Compound & Space group & System & Method & Result \\
\hline
CuNiGa$_4$S$_8$ & P1 & - & r²SCAN & mean atomic volume 20 Å³ per atom \\
PdPtI$_4$ & C2/c & - & HSE06+D3 & calculated minimum vertical gap between the valence and conduction bands 1.75 eV; calculated band gap with SOC 1.51 eV; calculated density 7.42 g/cm³; decomposition energy (negative if stable) 12 meV atom⁻¹ \\
NiHfS$_2$ & P3m1 & spin-unpolarized & r²SCAN & calculated E$_{gap}$ 0.1 eV \\
Mn2Rh2B & P4/mmm & - & r²SCAN & formation energy per atom -0.3 eV atom⁻¹ \\